Computed values

Calculations on SnZrNb2S8 (P3m1, trigonal) (biaxial ε∥ = -0.8%, (0001) plane) with DFT (LDA) yield a density of states within about 0.4 eV of the Fermi level of 0.335 states/eV per atom.

Calculations on Co4GeSi3 (R3, rhombohedral) (biaxial ε∥ = -2%, (10-10) plane) with GFN1-xTB (tight binding) yield an energy relative to the unstrained cell of 8.765 meV/atom and a mean in-plane stress, positive in tension of -6.172 GPa.